[r²SCAN] K₃NaH₄S₄ (P1, triclinic) (remark: doubtful: it includes the strain energy of another functional's geometry): KHS–NaHS mixing energy (Pmc21 endmembers as reference) = 5.292 meV/atom